Computed values

| Compound | Space group | Case | Method | Computed band-gap energy [eV] |
|---|---|---|---|---|
| Ag₃In₂ | Fddd, orthorhombic | - | r²SCAN-L | 0.0 |
| Hf₄ZrS₆Se₄ | P3m1, trigonal | under 0.5 GPa pressure | vdW-DF | 0.6 |